Computed values

Compound & Symmetry & System & observed & Functional & Remark & Result \\
\hline
GeInGaSe4 & I-4m2 & - & - & PBE & - & density 5.678 g/cm³; mean distance to the nearest neighbour 2.646 Å; lattice constant a 5.618 Å; lattice constant c 10.62 Å; mean distance from the In site to its 6 nearest neighbours 2.767 Å \\
ZrSn$_{3}$Te$_{8}$ & #164 & - & - & LDA & - & density of states within about 0.4 eV of the Fermi level 0.608 states/eV per atom \\
Pb$_{4}$Zn$_{4}$S$_{3}$Te$_{5}$ & #156 & same cell size and shape as Hg$_{4}$Zn$_{4}$S$_{3}$Te$_{5}$ & - & PBEsol & - & theoretical band gap 0.0 eV \\
Ga$_{2}$InAlO$_{6}$ & No. 8 & - & - & PBEsol & - & theoretical smallest direct gap 1.713 eV \\
zirconium(IV) molybdate & - & two-dimensional crystal & - & GLLB-SC & - & mean electron mass 0.84 m_e \\
Al3GaTe4 & I422 & at 6 GPa & - & LDA & - & volume 23 Å³/atom \\
NbSiC$_{2}$ & #186 & - & - & PW91 & - & volume 12 Å³/atom \\
MnCoW2O8 & P2 & - & - & PBEsol & - & volume 11 Å³/atom \\
Al$_{3}$As$_{2}$Sb & #8 & - & - & r2SCAN & - & volume 25 Å³/atom \\
spinel trisilicon tetranitride & - & at p = 4 GPa & Si3N4 (amorphous): electron mass 0.5 m_e (film, approximate value) & PBE+D4 & - & mean electron mass 0.39 m_e \\
NiBiSbTe$_{4}$ & - & two-dimensional crystal & - & SevenNet-l3i5 (machine-learned potential) & - & energy of formation -0.2 eV/atom \\
V3PtSi4 & Pm & - & - & r2SCAN & - & density of states within about 0.2 eV of the Fermi level 0.537 states/eV per atom; spin polarisation near the Fermi level -40.70 %; largest spin moment on one atom 1.287 μB \\
SrCaRu$_{2}$O$_{6}$ & #121 & -2.4% (001) biaxial strain & - & MACE-MPA-0 (machine-learned potential) & - & energy relative to the unstrained cell 7.753 meV/atom; mean in-plane stress, positive in tension -4.461 GPa \\
NiCuAl$_{3}$ & #156 & - & - & PET-OMat-S (machine-learned potential) & - & lowest optical phonon at the zone centre (negative if imaginary) 159.7 cm⁻¹ \\
MgCdCa$_{2}$O$_{4}$ & #156 & - & - & HSE06@PBE & - & theoretical smallest direct gap 2.725 eV \\
GeZrO4 & P21/m & +2% uniaxial strain along [010], other dimensions held & - & PBE & doubtful & hole mass (harmonic mean over directions) 2.873 m_e \\
CsKCl$_{2}$ & #166 & at p = 2 GPa & - & PBE & - & bulk modulus 23 GPa \\
Ba2SnO4 & I4/mmm & on the lattice of Ba2PbO4 & - & r2SCAN & - & theoretical smallest direct gap 3.253 eV \\
CeIr$_{2}$P$_{2}$ & #129 & - & - & PBEsol & - & energy of formation -1.1 eV/atom \\
FePt$_{2}$Ni & #123 & ε_[001] = -1.2%, uniaxial & - & MACE-MPA-0 (machine-learned potential) & - & volume 14 Å³/atom \\
Fe$_{3}$Co$_{4}$PtPd$_{4}$ & #25 & - & - & MACE-MPA-0 (machine-learned potential) & - & volume 13 Å³/atom \\
LaY3O6 & R3 & -1.5% biaxial strain in the (0001) plane & - & HSE06@PBE & - & theoretical band gap 6.1 eV \\
Mg$_{3}$ZnS$_{3}$Se & #25 & -3% (001) biaxial strain & - & PBEsol & doubtful & hole mass (harmonic mean over directions) 0.799 m_e \\
CoNiGeSi & #26 & -2.25% (100) biaxial strain & - & PBE & - & theoretical band gap 0.0 eV \\